When ZrFe2 (Fd-3m) is measured, the saturation moment per atom is 1.03 μB (MgCu2 type). We ran DFT (r2SCAN) on C15 ZrFe2 in Fd-3m and found that its net spin moment is 1.19 μB per atom.
When Ti-site vanadium in cubic perovskite strontium titanium trioxide is calculated with the study of a defect (r²SCAN, against HSE06's band edges), the ΔH_f of the defect at E_F = E_VBM + E_g/2 in its most favorable growth limit is -0.49 eV.